Calculated properties

* In6TaVO8 (Pmm2): SCAN (remark: doubtful: it includes the strain energy of another functional's geometry) excess enthalpy over a mechanical mixture of Imm2 In3VO4 and Imm2 In3TaO4 1.740 meV atom⁻¹